DFT results

TiMoS2TeSe in P3m1, 1 + 1 superlattice / mBEEF (remark: doubtful: it includes the strain energy of another functional's geometry) / heat of formation -0.82 eV per atom
rhombohedral TaSe<sub>2</sub> (tantalum diselenide) in R-3m / r2SCAN+D3(BJ) / heat of formation -0.91 eV per atom
tetragonal Cu<sub>2</sub>AuGaSe<sub>4</sub> in I-42m / MACE-MPA-0 (machine-learned potential) / heat of formation -0.26 eV per atom
monoclinic Pb<sub>2</sub>CdSnSe<sub>2</sub>S<sub>2</sub> in Pm, 3/3 superlattice / MACE-MPA-0 (machine-learned potential) / heat of formation -0.49 eV per atom
SrCuGe2 in Cmcm / DFT (PBEsol) / heat of formation -0.46 eV per atom
La2Pd4Sb2AsP in P-4m2, 1 + 1 superlattice / r2SCAN meta-GGA / heat of formation -1.02 eV per atom
monoclinic Pd<sub>3</sub>Pt<sub>3</sub>Cu<sub>4</sub> in P2/c, 2/2 superlattice / HSE06 hybrid DFT / heat of formation -0.09 eV per atom
tetragonal Sc<sub>2</sub>Rh<sub>4</sub>Ni<sub>2</sub>BC in P4/mmm, 2/2 superlattice / SevenNet-0 (machine-learned potential) / heat of formation -0.59 eV per atom
trigonal ordered Hf<sub>0.5</sub>Zr<sub>0.5</sub>SeTe in P-3m1, 2/2 superlattice / DFT-LDA (remark: doubtful: it includes the strain energy of another functional's geometry) / heat of formation -1.08 eV per atom
rhombohedral CsScO<sub>2</sub> in R-3m / SevenNet-0 (machine-learned potential) / heat of formation -2.58 eV per atom
monoclinic Ni<sub>2</sub>GaSnAl in P2/m, 1/1 superlattice / PET-OMat-S (machine-learned potential) / heat of formation -0.37 eV per atom
monoclinic AgAl in P2<sub>1</sub>/m / DFT (PBEsol) / heat of formation -0.09 eV per atom
trigonal Sc<sub>4</sub>CuAuZnAl in P3m1, 3/3 superlattice / r2SCAN meta-GGA / heat of formation -0.50 eV per atom
rhombohedral ordered Ta<sub>1.5</sub>Nb<sub>1.5</sub>Pt in R-3, 2/2 superlattice / DFT (PBEsol) / heat of formation -0.43 eV per atom
cubic VRh<sub>3</sub> in Pm-3m / SevenNet-l3i5 (machine-learned potential) / heat of formation -0.36 eV per atom
tetragonal Nb<sub>4</sub>FeCu in P4/mbm, 2/2 superlattice / SevenNet-l3i5 (machine-learned potential) / heat of formation 0.02 eV per atom
TaNbCo6 in P4/mmm, 2 + 2 superlattice / r2SCAN meta-GGA / heat of formation -0.04 eV per atom
Cr3Sn in P63/mmc / RPA@r2SCAN / heat of formation 0.20 eV per atom
monoclinic ordered ZrTaPt<sub>2</sub>Si<sub>0.5</sub>Ge<sub>1.5</sub> in Pm, 1/1 superlattice / BEEF-vdW (remark: doubtful: it includes the strain energy of another functional's geometry) / heat of formation -0.70 eV per atom
L12 Pt<sub>3</sub>Ag / MACE-MPA-0 (machine-learned potential) / heat of formation 0.06 eV per atom
tetragonal MnNi<sub>2</sub>Pd<sub>2</sub>Cu<sub>3</sub> in P4mm, 1/1 superlattice / PET-OMat-S (machine-learned potential) / heat of formation -0.08 eV per atom
HfSSe, sheet / PET-OMat-S+D3(BJ) (machine-learned potential) / heat of formation -1.42 eV per atom
cubic PtGeSe in P2<sub>1</sub>3 / DFT (PBEsol) / heat of formation -0.58 eV per atom
orthorhombic ordered BaCuAs<sub>0.5</sub>Sb<sub>0.5</sub> in Pmma / rMS-RPBEl (remark: doubtful: it includes the strain energy of another functional's geometry) / heat of formation -0.73 eV per atom
VRu2Si in Fm-3m / MS2 (remark: not the ground state; doubtful: it includes the strain energy of another functional's geometry) / heat of formation -0.60 eV per atom
trigonal MgPd<sub>3</sub>Cu<sub>2</sub> in P-3m1 / DFT (PBEsol) / heat of formation -0.37 eV per atom
RbGdSeS in P2/m / r2SCAN meta-GGA (remark: doubtful: it includes the strain energy of another functional's geometry) / heat of formation -2.05 eV per atom
orthorhombic VMoB<sub>3</sub> in Amm2, 1/1 superlattice / AM05 (remark: doubtful: it includes the strain energy of another functional's geometry) / heat of formation -0.68 eV per atom
IrCo3 in Imm2 / r2SCAN+rVV10 (remark: doubtful: it includes the strain energy of another functional's geometry) / heat of formation 0.01 eV per atom
orthorhombic Pd<sub>2</sub>AlSn in Pmc2<sub>1</sub>, 1/1 superlattice / DFT (PBEsol) / heat of formation -0.63 eV per atom
SrCaCo4Ga4 in F222, 1 + 1 superlattice / r2SCAN+rVV10 / heat of formation -0.14 eV per atom
Sr2CeZrN4 in P2/m, 1 + 1 superlattice / PET-OMat-S+D3(BJ) (machine-learned potential) / heat of formation -1.43 eV per atom